CH3CH2OH(ads) → CH3CHOH(ads) + H(ads) on MeCp-covered Ru(0001) (1.9 MeCp/nm²) (cell cross-section 1.59 nm^2) was studied in RPBE//rev-vdW-DF2 (remark: the reactant is unbound in this method, so this means little), where its E_a from the adsorbed reactant equals 0.98 eV.
Within RPBE//rev-vdW-DF2, the reaction Rh(MeCp)(chd)* → Rh(cyclo[C(CH2)CHCHCHCH])(chd)* + H* on Rh(111) precovered with 7.6 CO per nm² (1.57 nm² cell, chd: 1,3-cyclohexadiene) (remark: the reactant is unbound in this method, so this means little) is found to have an E_a from the adsorbed reactant of 0.49 eV.
the AlH(CH3)2* → AlH(CH3)* + CH3* step on Al-terminated RuAl(100) already holding 6.5 CH3* per nm² (cell cross-section 1.07 nm^2) was studied in RPBE//rev-vdW-DF2 (remark: the layer rearranges into a higher form than its reference, and a lower one may exist; the reactant is unbound in this method, so this means little), where its E_a from the adsorbed reactant equals 1.06 eV.
the SiH3Cl* → SiH2Cl* + H* step on Ni/Si-terminated NiSi(111) carrying 1.9 preadsorbed N,N'-dimethylacetamidinate (Me-amd) ligands per nm² (1.54 nm² cell, Me-amd: N,N'-dimethylacetamidinate) was studied in optB88-vdW//rev-vdW-DF2 (remark: the same calculation in rev-vdW-DF2 missed its lab check on clean surfaces' barriers; an adsorbed state may be short-lived; the layer rearranges into a higher form than its reference, and a lower one may exist; the search may have missed a lower arrangement of the layer; the barrier may be too low, as DFT didn't follow the whole path; getting through the layer probably has a higher barrier), where its E_a from the adsorbed reactant equals 0.26 eV.
Within RPBE//rev-vdW-DF2, HCOOH* → CHOH* + O* on Mo(110) precovered with 2.9 (CH3)3CN/nm² (cell cross-section 1.75 nm^2) (remark: the reactant is unbound in this method, so this means little) is found to have an E_a from the adsorbed reactant of 0.35 eV.
Within r2SCAN+rVV10//rev-vdW-DF2, the reaction MoI4* → MoI3* + I* on Si-terminated tetragonal MoSi2(112) precovered with 6.5 CH3 per nm² (1.24 nm² cell) (remark: the same calculation in rev-vdW-DF2 missed its lab check on clean surfaces' barriers; the surface itself rearranges; the layer has a lower arrangement that the search missed; the barrier may be far too high, as the path may not begin at the reactant's lowest pose; the layer rearranges into a higher form than its reference, and a lower one may exist; close to its periodic image, so may depend on the cell's size; may include a further rebuilding of the surface; getting through the layer probably has a higher barrier) is found to have an E_a from the adsorbed reactant of 1.14 eV.
Within optB88-vdW//rev-vdW-DF2, the reaction Si2Cl6* → SiCl2SiCl3* + Cl* on Co/Si-terminated CoSi(100) precovered with 2.6 acac per nm² (1.56 nm² cell, acac: acetylacetonate) (remark: the same calculation in rev-vdW-DF2 missed its lab check on clean surfaces' barriers; getting through the layer probably has a higher barrier) is found to have an E_a from the adsorbed reactant of 0.68 eV and an E_TS − E(gas-phase reactant) of -0.08 eV.
Within optB88-vdW//rev-vdW-DF2, the elementary step CCCHC(CF)O* → CCCHC(C)O* + F* on the Al/Cu-terminated θ-CuAl2(101) surface (remark: the same calculation in rev-vdW-DF2 missed its lab check; the surface itself rearranges) is found to have an E_a from the adsorbed reactant of 0.63 eV.